{"compound": "oxygen interstitial close to the SiO₂/Si₃N₄ interface", "system": "1.5 Å into the amorphous Si3N4 from interface 2, bonded to 3 Si at charge +2, bonded to 2 Si at charge -2", "method": "HSE06", "remark": "one site in one model; the defect moves or rebonds away from this site", "total spin magnetization in charge state +1 [μB]": 1, "nearest-neighbour distance of the O atom (O–Si), q = +1 [Å]": 1.700, "IAO atomic charge of O for the defect in charge state +1 [e]": -0.81, "Hirshfeld spin on the main spin-bearing atom, N, q = +1 [μB]": 0.42}
{"compound": "Aurivillius-phase Ta₂Bi₂SrO₉", "space_group": "Cmc2₁, no. 36", "system": "O-site P (PO), on the 8b site with 1 Ta neighbours at a mean 1.89 Å", "method": "HSE06", "remark": "not checked against measurements", "q_max (stable charge states) [e]": 7, "lowest stable defect charge state [e]": -1}
{"compound": "hexagonal Ru", "space_group": "P6₃/mmc, no. 194", "system": "Mg-O pair (Mg on Ru's site and interstitial O), 96-site supercell, 3.91 Å apart, sharing 1 host neighbour, O beside 4 Ru", "method": "r2SCAN", "shortest O-Ru interatomic distance [Å]": 1.88}
{"compound": "C_O-H complex near the a-HfO₂/a-InGa₃Zn₂O₈ interface", "system": "6.8 Å into the amorphous InGa3Zn2O8 from interface 2", "method": "r2SCAN", "remark": "one site in one model; the passivant doesn't stay bonded at the defect; this method missed its lab check", "O-H bond distance, charge state +7 [Å]": 0.971, "harmonic wavenumber of the O-H stretching vibration for charge state +7 [cm⁻¹]": 3664, "anharmonic O-H stretch wavenumber, charge state +7 [cm⁻¹]": 3481, "harmonic ν(O-D) at q = +7 [cm⁻¹]": 2667, "anharmonic O-D stretch wavenumber at charge state +7 [cm⁻¹]": 2570}
{"compound": "bare anatase TiO2(101)", "system": "C atom (bonded to 2 O and C) of intact adsorbed acetic acid, coverage 0.86 per nm²", "method": "r2SCAN+rVV10", "minimum bond distance r_min(C–O) [Å]": 1.24, "longest C–O bond length [Å]": 1.30, "r(C-C) [Å]": 1.49, "vertical distance above the highest heavy atom of the adsorbate-free surface [Å]": 2.0}
{"compound": "SnF₄ (001)", "system": "ligand transfer F* + Sn(acac)2 → acac* + SnF(acac), which hands acac to a top Sn atom (originally bonded to 6 F), 1.65 nm² cell", "method": "rev-vdW-DF2//r2SCAN+rVV10", "remark": "r2SCAN+rVV10 missed its lab check on barriers; a higher saddle may lie on the way; the saddle covers only a later part of the step", "activation energy from the initial state [eV]": 0.19, "transition-state energy relative to the separated reactants [eV]": -1.48, "overall activation barrier including product desorption (maximum energy increase from any state to a subsequent one) [eV]": 0.85}
{"compound": "F-covered amorphous SiO₂ (4.1 F atoms/nm²)", "system": "etch step (*O)3SiF + Cl(g) → (*O)2SiClF + *O• (Cl• breaking the Si-O back bond, from the Si side), at a site where one Si atom starts bonded to F at 1.56, O at 1.61, O at 1.62, O at 1.63 Å, 1.45 nm² cell", "method": "HSE06-D3(BJ)//r2SCAN+rVV10", "remark": "this method missed its lab check on barriers; one patch of a glass that a learned potential made; one site of one small amorphous model; semilocal DFT tends to lower or remove radicals' barriers; the surface is metastable, as it has a lower form; without the halogen atom's spin-orbit coupling", "transition-state energy relative to the separated reactants [eV]": 0.97}
{"compound": "tetragonal TiSrO₃", "system": "Ti-site Re (ReTi), charge +1, spin 1, about C1 symmetry, nucleus: O with 2 Ti at 1.88 to 2.03 Å and 2 Sr at 2.74 Å, 4.37 Å from the atom with the most spin, mean of 2 alike", "method": "r2SCAN on HSE06 geometries", "remark": "some of the distortion may be the host's own; in a test radical the isotropic part was over 25% off the all-electron value", "isotropic part of the ¹⁷O hyperfine tensor [MHz]": -0.78, "anisotropic ¹⁷O hyperfine coupling constant b (A∥ = a + 2b) [MHz]": -0.64}
{"compound": "OH adsorbed on the (111) face of rhodium with an existing adlayer of 1.3 acac/nm²", "system": "1.57 nm² cell, acac: acetylacetonate", "method": "rev-vdW-DF2", "remark": "this method missed its lab check on clean surfaces; the clean surface's cell may differ in width", "change in adsorption energy relative to the clean surface (positive = weaker binding) [eV]": -0.14}
{"compound": "bare Al(111)", "system": "surface Al atom (bonded to 9 Al, and to W of the adsorbate; 0.1 Å above the adsorbate-free surface's top heavy atom; one of 3 alike) beside the adsorbed product of the step W(CO)6 → W(CO)5* + CO*, coverage 0.91 per nm²", "method": "r2SCAN+rVV10", "remark": "the product may have lower forms", "lower end of the Al–Al bond-length range [Å]": 2.82, "longest Al–Al bond [Å]": 2.94, "bond length between surface Al and adsorbate W [Å]": 3.03}
{"compound": "amorphous InGaZnO4 of low density (5.24 g/cm³)", "system": "O atom (bonded to 3 In and 1 Zn; 3.53 Å from the defect) at interstitial H (charge +1; as a hydroxyl; nearest metals Zn at 2.4 Å, Zn at 2.4 Å, Zn at 2.7 Å, In at 2.8 Å and Ga at 2.9 Å)", "method": "LAK on r2SCAN geometries", "remark": "such values missed their lab check; a learned potential made the glass; includes a lasting rearrangement of the glass", "electric quadrupole coupling constant C_Q of the O-17 nucleus [MHz]": -2.88}
{"compound": "Pt adatom on freestanding monolayer 1T-HfSe₂", "method": "HSE06", "remark": "such values missed their lab check", "(0/1−) charge transition level above the VBM [eV]": 1.37, "(0/1−) charge transition level below the CBM [eV]": -0.01, "(0/-1) charge transition level relative to the vacuum level [eV]": -4.77}
{"compound": "SiH₃CH₃* dissociation to CH₃* and SiH₃* on Co–Si-terminated CoSi(100) with an adlayer of 20.5 Co atoms nm⁻²", "system": "1.17 nm² cell", "method": "harmonic transition-state theory on rev-vdW-DF2", "remark": "this method missed its lab check on clean surfaces' barriers; the path may rise further; only an estimate, as no saddle converged; further bonds break past the saddle", "log10 of the fraction of gas-phase collisions with the surface that lead to reaction at 300 °C": 0.0}
{"compound": "zinc-blende AlAs", "space_group": "F-43m", "system": "S on As's site, charge +1", "method": "r2SCAN", "remark": "such values missed their lab check, which had only other elements; one k-point can split like atoms by about 0.3 eV", "initial-state Al 2p BE shift vs. the perfect crystal (avg. of 4 atoms, 2.5 Å from defect center) [eV]": 0.85}
{"compound": "Si(100)-2×1 fully covered by H-Si-Si-H dimers", "system": "one impact of a neutral 50 eV Ar atom, incident at 75° from the normal, on a line that passes 1.98 Å from H 1.4 Å above the top and 1.01 Å from H 1.4 Å above the top, slab at 0 K, at the moment of the greatest force on the projectile", "method": "r2SCAN molecular dynamics", "remark": "one trajectory, not a mean", "force acting on the projectile [eV/Å]": 5.9, "d(projectile–nearest H) [Å]": 1.68, "projectile position along the inward surface normal, with the highest host atom as zero [Å]": -2.56, "kinetic energy E_kin of the bombarding particle [eV]": 46.26}
{"compound": "amorphous In-Ga oxide (In:Ga = 2:1)", "system": "In atom (with a share of the trapped electrons; neighbours O at 2.14, 2.24 and 2.30 Å; H at 2.10 Å; nearest metal Ga at 2.62 Å; 1.52 Å from the defect) at an O vacancy holding one H (charge -1; as H on metal; the missing O was bonded to 1 In and 2 Ga; nearest metals In at 1.5 Å, Ga at 2.1 Å, Ga at 2.1 Å, In at 3.2 Å and Ga at 3.4 Å)", "method": "LAK on r2SCAN geometries", "remark": "such values missed their lab check, which had only other elements; a learned potential made the glass; the structure isn't a minimum in HSE06; it may ionize in a larger cell; metals trap two of the electrons, and in HSE06 such forms are almost never as stable as charge +1", "C_Q (e²qQ/h) of ¹¹⁵In [MHz]": -353, "asymmetry parameter of the nuclear quadrupole interaction": 0.37}